First-principles data

formula & symmetry & theory & strongest infrared line [cm-1] & strongest infrared line's intensity [km/mol] & total infrared intensity [km/mol] & highest polar longitudinal frequency [cm-1] \\
\hline
LaAg5F8 & I-4m2 & DFT (r2SCAN) & 203 & 658 & 3040 & 378 \\